Computed values

## orthorhombic GdNiO3, face: (1 0 1)
a learned potential, on slabs that it relaxed and DFT didn't results
mean surface energy γ of the equilibrium morphology (slabs relaxed by ML force field, not by DFT): 1.70 J/m2
area fraction of the dominant facet family in the Wulff shape (MLIP-relaxed slabs, no DFT relaxation): 54 %
equilibrium morphology flatness from MLFF-optimised slabs without DFT re-optimisation: 1.03
equilibrium crystal shape (ECS) elongation from MLFF-relaxed slabs without DFT relaxation: 1.03
Wulff shape sphericity (MLIP-relaxed slabs, no DFT relaxation): 0.94
relative area of the {101} form in the equilibrium morphology (slabs optimised with a machine-learning force field, not by DFT): 0.00 %

## TaNb4C4 (I4/m, tetragonal), dilute Cl dopant
r²SCAN results
heat of solution of chlorine on the carbon sublattice: 1.92 eV
heat of solution of chlorine on the carbon sublattice at the solubility limit: 3.91 eV
relaxation volume of Cl on the C site: 9.3 Å³

## InAl15C8S8 (C2, monoclinic)
r²SCANh results
average volume per atom: 15.4 Å^3/atom

## antifluorite Mg2Ge
r²SCAN results
average volume per atom: 21.4 Å^3/atom

## Tl (P6_3/mmc, hexagonal), (20-23) facet
r²SCAN+rVV10 results
workfunction: 3.72 eV
lab value: Tl (P63/mmc): work function 3.7 eV (average over several experimental determinations)

## Zr3Rh5 (Cmcm, orthorhombic)
r²SCAN results
volumetric mass density: 9.95 g cm⁻³
signed distance to the hull of all other phases (positive above): -31 meV/atom
cohesive energy per atom: 6.40 eV/atom
Fermi-level density of states: 0.36 per eV per atom

## Hf3Zr2Ge3 (Cmcm)
r²SCAN results
average volume per atom: 19.3 Å^3/atom

## YCo2B2 (I4/mmm), (001) surface, no spin
r²SCAN results
surface energy per unit area: 2.02 J/m2